When ordered SnS0.6Se1.4 (space group Cm) is calculated with PET-OMAD-S+D3(BJ) (machine-learned potential), the bulk modulus K is 43 GPa.

When Rb3NbO8 (space group I-42m) is calculated with HSE06@PBE, the calculated minimum vertical band gap is 5.351 eV.

We ran DFT-PBEsol on InSn (space group Pm-3m) and found that its density of states within about 0.2 eV of the Fermi energy is 0.511 states/eV per atom, its average Fermi velocity is 13.34 10⁵ m/s and its relative energy vs. the C222 polymorph is -6.74 meV atom⁻¹.

We ran hybrid DFT (HSE06) on ScBiAl2O6 (space group R3) and found that its calculated minimum vertical band gap is 4.195 eV.